Computed values

crystal  symmetry  system  functional  remark  result
AuInSn  Cm, #8  Pb dopant on an In site (Pb_In) (site 2 of 4), 1 in 12  TM  -  DOS within ~0.4 eV of EF 0.376 states/eV per atom
Hf5Te8  C2/m  -  GGA-PBEsol  -  DOS within ~0.4 eV of EF 0.455 states/eV per atom
Sr2Cu4GeAs3  C222, #21  Ca dopant on a Sr site (Ca_Sr), 1 in 6  HSE06  -  DOS within ~0.4 eV of EF 0.247 states/eV per atom
SrMg5In2  Immm, #71  Sn dopant on an In site (Sn_In), 1 in 6  HSE06  -  DOS within ~0.4 eV of EF 0.316 states/eV per atom
TiV2Si6  C222, #21  -  MS-B86bl  -  DOS within ~0.4 eV of EF 0.357 states/eV per atom
PtCu2Al  I-4m2, #119  neutral antisite Cu on the Pt sublattice (Cu_Pt), 32-atom cell  mBEEF  -  DOS within ~0.4 eV of EF 0.335 states/eV per atom
NaZr2TiF11  C2/m  Cl substituting for F (site 1 of 5), 1 in 22  GGA-PBEsol  -  DOS within ~0.4 eV of EF 0.328 states/eV per atom; electron spin polarization in an energy window around EF 80.74 %; cell spin magnetic moment 4 μB; maximum local spin moment 1.265 μB
Y2PdAu3Ga4  P-4m2, #115  neutral antisite Au on the Y sublattice (Au_Y), 30-atom cell  GGA-PBEsol  -  DOS within ~0.4 eV of EF 0.435 states/eV per atom
NaBa2Ta3O9  P-3m1, #164  S dopant on an O site (S_O) (4-fold site), 1 in 18  LDA  -  DOS within ~0.4 eV of EF 0.207 states/eV per atom
Hf3Ta3Zr2V  R3, #146  -  PBEsol+SOC  -  DOS within ~0.4 eV of EF 1.304 states/eV per atom; mixing energy relative to HfTaZr and HfTaV in the P3m1 structure -21.59 meV/atom
Nb2RuIr3  P2/m, #10  -  HISS  -  DOS within ~0.4 eV of EF 0.276 states/eV per atom
IrPtSi  F-43m, #216  -  r²SCAN  -  DOS within ~0.4 eV of EF 0.276 states/eV per atom
HfRu2FeC  P4/mmm, #123  neutral Hf monovacancy (V_Hf), 30-atom cell  GGA-PBEsol  -  DOS within ~0.4 eV of EF 0.767 states/eV per atom; electron spin polarization in an energy window around EF -20.07 %; cell spin magnetic moment 2.452 μB; maximum local spin moment 0.575 μB
ScCoP  Pnma, #62  -  LDA  -  DOS within ~0.4 eV of EF 0.708 states/eV per atom
Ta4V3Rh  P4/mmm, #123  -  r²SCAN  -  DOS within ~0.4 eV of EF 1.078 states/eV per atom
Cu3BiSe4  I-42m, #121  -  GAM  -  DOS within ~0.4 eV of EF 0.586 states/eV per atom
CrMnSb2O8  Cmmm  neutral Mn-on-Sb antisite, 24-atom cell  GGA-PBEsol  not the ground state; doubtful: the moment doesn't fit the electron count, so bands are partly filled on this k-mesh  DOS within ~0.4 eV of EF 0.320 states/eV per atom; electron spin polarization in an energy window around EF 75.06 %; cell spin magnetic moment 15.84 μB; maximum local spin moment 2.951 μB
Pd6NiIn5  Immm  -  GGA-PBEsol  -  DOS within ~0.4 eV of EF 0.522 states/eV per atom; G_Hill 26.66 GPa; Young's modulus (Voigt–Reuss–Hill average) 75.23 GPa; Poisson's ratio (Hill) 0.411; polycrystalline longitudinal sound velocity 4.048 km/s; isotropic aggregate VS 1.576 km/s
Mg3ZnGa4  P-1  -  r²SCAN  -  DOS within ~0.4 eV of EF 0.323 states/eV per atom
A15 V3Ge  Pm-3n  Si substituting for V, 1 in 24  HISS  doubtful: the cell isn't fully relaxed  DOS within ~0.4 eV of EF 0.504 states/eV per atom
HfTi5Nb2N8  I4/mmm, #139  neutral N monovacancy (V_N) (next to 1 Hf, 2 Nb and 3 Ti), 32-atom cell  r²SCAN+SOC  -  DOS within ~0.4 eV of EF 0.440 states/eV per atom
Hf4Ir3Cu  Pmm2, #25  -  r²SCAN  -  DOS within ~0.4 eV of EF 0.570 states/eV per atom
Ge10Si5C  Pm, #6  neutral antisite Si on the C sublattice (Si_C), 64-atom cell  LDA  -  DOS within ~0.4 eV of EF 0.079 states/eV per atom
PdAu2Sn3  R-3c, #167  Ga dopant on a Sn site (Ga_Sn), 8.33% Ga  GGA-PBEsol  -  DOS within ~0.4 eV of EF 0.371 states/eV per atom
VO2  I4/m, #87  -  GGA-PBEsol  -  DOS within ~0.4 eV of EF 0.468 states/eV per atom; electron spin polarization in an energy window around EF 88.05 %; maximum local spin moment 0.837 μB
Nb3Br8  -  2D sheet  rev-vdW-DF2  -  DOS within ~0.4 eV of EF 0.259 states/eV per atom
TaRu5  C2/c, #15  neutral Ta monovacancy (V_Ta), 36-atom cell  HSE06  -  DOS within ~0.4 eV of EF 0.783 states/eV per atom
Ti5GeSi2  Fmmm  neutral Ti vacancy (11-fold site), 32-atom cell  GGA-PBEsol  doubtful: it relaxed to a cell whose proportions differ from the given one's by over 8%  DOS within ~0.4 eV of EF 1.016 states/eV per atom
BaLaTi2O5  P4/mmm, #123  -  HISS  -  DOS within ~0.4 eV of EF 0.256 states/eV per atom
ScTe  P6_3/mmc, #194  Br dopant on a Te site (Br_Te) (site 2 of 2), 1 in 16  r²SCAN  -  DOS within ~0.4 eV of EF 0.694 states/eV per atom
BaSrRhO3  C2/m  -  WC  -  DOS within ~0.4 eV of EF 0.439 states/eV per atom
Sr2NbO4  I4/mmm  neutral O vacancy (next to 1 Nb), 35-atom cell  OFR2  -  DOS within ~0.4 eV of EF 0.312 states/eV per atom